Simulation summary

With DFT-r2SCAN, we obtain for BaMgSn (P4/nmm) a magnetic moment of 0.0 μB/atom.
Calculations on K2TlTe6 (I4/mmm) with r2SCAN+rVV10 yield a magnetic moment of 0.0 μB/atom.
With DFT-r2SCAN, we obtain for Na7CdPb (F222) a magnetic moment of 0.0 μB/atom.
Calculations on Nb5B3C (Cmcm) with DFT-r2SCAN yield a magnetic moment of 0.0 μB/atom.
With r2SCAN+rVV10, we obtain for LaRh2Ga2 (P4/nmm) a magnetic moment of 0.0 μB/atom.
With DFT-r2SCAN, we obtain for Y2SiI (P63/mmc) a magnetic moment of 0.0 μB/atom.
With r2SCAN+rVV10, we obtain for vacancy-ordered double perovskite Cs2PtBr6 (Fm-3m) a magnetic moment of 0.0 μB/atom.
Calculations on CsTlF2 (C2/c) with r2SCAN+rVV10 yield a magnetic moment of 0.0 μB/atom.
Calculations on RbH (Pm-3m) with r2SCAN+rVV10 yield a magnetic moment of 0.0 μB/atom.
Calculations on PdSeIBr (P-1) with r2SCAN+rVV10 yield a magnetic moment of 0.0 μB/atom.
Calculations on RbFeZnAs2 (I-4m2) with DFT-r2SCAN yield a magnetic moment of 0.0 μB/atom.
Calculations on LiCdVO4 (Pc) with DFT-r2SCAN yield a magnetic moment of 0.0 μB/atom.
With DFT-r2SCAN, we obtain for Sc2RuOs (Fm-3m) a magnetic moment of 0.0 μB/atom.
Calculations on Sc2MoO6 (C2) with r2SCAN+rVV10 yield a magnetic moment of 0.0 μB/atom.
Calculations on TlGaAs2 (I-42d) with r2SCAN+rVV10 yield a magnetic moment of 0.0 μB/atom.
With r2SCAN+rVV10, we obtain for Ca3LaBi3 (R3c) a magnetic moment of 0.0 μB/atom.
With r2SCAN+D4, we obtain for Bi2SeS2 (R-3m) a magnetic moment of 0.0 μB/atom.
With DFT-r2SCAN, we obtain for USc2C3 (Immm) a magnetic moment of 0.0 μB/atom.
Calculations on GaOF (Pmn21) with rev-vdW-DF2 yield a magnetic moment of 0.0 μB/atom.
Calculations on Li2PtO3 (C2/m) with DFT-r2SCAN yield a magnetic moment of 0.0 μB/atom.
Calculations on SbP (Fm-3m) with DFT-r2SCAN yield a magnetic moment of 0.0 μB/atom.
Calculations on HfWTc2 (Fm-3m) with DFT-r2SCAN yield a magnetic moment of 0.0 μB/atom.
Calculations on HoOI (P4/nmm) with r2SCAN+D4 (remark: 4f moments left out) yield a magnetic moment of 0.0 μB/atom.
With r2SCAN+rVV10, we obtain for LiSn2Se3 (Immm) a magnetic moment of 0.0 μB/atom.
Calculations on TbH2 (Fm-3m) with DFT-r2SCAN (remark: 4f moments left out) yield a magnetic moment of 0.0 μB/atom.
With r2SCAN+rVV10, we obtain for ZnBeTe2 (I-42d) a magnetic moment of 0.0 μB/atom.
With DFT-PBEsol, we obtain for KNb3O7 (I-4m2) a magnetic moment of 0.0 μB/atom.
With r2SCAN+rVV10, we obtain for NaB3O5 (I-42d) a magnetic moment of 0.0 μB/atom.
With DFT-HSE06, we obtain for BeZn2P2 (I-42d) a magnetic moment of 0.0 μB/atom.
Calculations on BaGe3 (Pm-3m) with DFT-PBEsol yield a magnetic moment of 0.0 μB/atom.
With DFT-r2SCAN, we obtain for Mg3In (R-3m) a magnetic moment of 0.0 μB/atom.
Calculations on BaVO2(PO4) (C2) with DFT-r2SCAN yield a magnetic moment of 0.0 μB/atom.